Calculated properties

ordered Hf₀.₅Zr₀.₅O₂ (Pc), Si–Mg complex (Si_Hf–Mg_Hf), polar orthorhombic phase, Hf and Zr in alternate (001) planes, charge -1, spin 1/2, about C1 symmetry, nucleus: O with 2 Hf at 2.08 to 2.15 Å, 1 Zr at 2.20 Å and 1 O at 2.34 Å, 2.34 Å from the atom with the most spin; HSE06 (remark: this charge is never the stable one); isotropic ¹⁷O HFCC: -41.7 MHz; electron–nuclear dipolar coupling constant T for ¹⁷O (A∥ = A_iso + 2T): -35.7 MHz; ¹⁷O quadrupolar coupling constant C_Q: -2.10 MHz; nuclear quadrupole coupling asymmetry η: 0.34; net unpaired spin inside the atomic Voronoi polyhedron: 0.211 electrons; s-orbital spin population in the atom's PAW sphere: 0.007 electrons
sinoite (disilicon dinitride oxide), C–B complex (C_N–B_Si), charge -1, spin 1/2, about C1 symmetry, nucleus: Si with 1 O at 1.64 Å, 2 N at 1.73 to 1.74 Å and 1 C at 1.81 Å, 1.81 Å from the atom with the most spin; DD-PBE0 on HSE06 geometries (remark: the isotropic part lacks core polarization); ²⁹Si isotropic hf coupling (A_xx + A_yy + A_zz)/3: 41.6 MHz; ²⁹Si anisotropic hyperfine parameter b (with A∥ = a + 2b): -2.04 MHz
amorphous In-Ga mixed oxide with a molar In-to-Ga ratio of 1:2, O atom (bonded to 1 In and 3 Ga at 1.95 to 2.19 Å), defect-free, quenched sample 3; LAK on r2SCAN geometries (remark: such values missed their lab check; a learned potential made the glass); ¹⁷O NMR quadrupolar coupling parameter C_Q: 2.65 MHz
β-Si₃N₄(0001) covered with NH₂ (6.0 nm⁻²) and NH (6.0 nm⁻²), band of the scissor of CH2 bonded to two C (one mode per cell) at the reacting site after the step N-H* + Ru(EtCp)(dmpd) → N-Ru(EtCp)* + Hdmpd (dmpd = 2,4-dimethylpentadienyl), 1.5 nm² cell; PBEsol (remark: not checked against measurements; the product may have lower forms); infrared intensity I_⊥ (per cell, field perpendicular to the surface plane): 0.2 km/mol
an adlayer of atomic Ni on Al-terminated Ni2Al3(10-11), 1.21 nm² cell; RPBE//rev-vdW-DF2 (remark: not checked against measurements); mean formation energy per adsorbate at 20.7 per nm², against Ni(s): -0.09 eV
a-In–Ga–Zn–O with cation ratio In:Ga:Zn = 2:3:1, Zn atom (bonded to 5 O; to 4 O without the defect; 3.43 Å from the defect) at an O vacancy with one H 2.9 Å away (charge -1; as H on metal; the missing O was bonded to 2 In and 2 Ga; the metals nearest to the vacant site are Zn at 0.9 Å, In at 2.2 Å, In at 2.4 Å, Ga at 2.6 Å and Zn at 3.4 Å); r²SCAN (remark: not checked against measurements; a learned potential made the glass; metals trap two of the electrons, and in HSE06 such forms are almost never as stable as charge +1; without the cell's charged background, about 0.2 eV higher per unit of positive charge; with the core hole its sign may differ); initial-state contribution to the Zn 1s binding energy shift from the average over Zn atoms in the defect-free film: -0.14 eV; initial-state ΔBE(Zn 1s) vs. the same atom without the defect: 0.40 eV
hydroxylated alpha-phase Al₂O₃ (0001) with 15.3 × 10¹⁴ bridging OH groups per cm², Cl atom (in Cl4Ta; bonded to Ta; accepting an H bond from O; one of 4 alike) of the adsorbed product of the step O-H* + TaCl5 → O-TaCl4* + HCl, coverage 0.73 per nm²; r2SCAN ΔSCF on r2SCAN+rVV10 geometries (remark: not checked against measurements; the product may have lower forms); Cl 2p3/2 core-electron binding-energy shift relative to molecular TaCl₅ in the gas phase, Cl bound to Ta, mean over 5 atoms: -3.52 eV; Cl 2p3/2 CLS, initial-state component, relative to Cl bonded to Ta in TaCl₅(g), 5-atom mean: -2.70 eV; screening contribution to the Cl 2p3/2 CLS with respect to Cl bonded to Ta in TaCl₅(g), averaged over 5 such reference atoms: -0.82 eV
bare θ-TaN(0001), ending in Ta, C atom (in CH3O; bonded to 3 H and O) of reacted MeOH (split into CH3O (on Ta) and H (on Ta)), coverage 1.12 per nm²; RPBE ΔSCF on r2SCAN+rVV10 geometries (remark: not checked against measurements; the surface is metastable, as it has a lower form; other products may be lower); core-level C 1s binding-energy shift (relative to C bonded to 3 H and O in gaseous MeOH, after adding the adsorbate-free surface's work function): -1.09 eV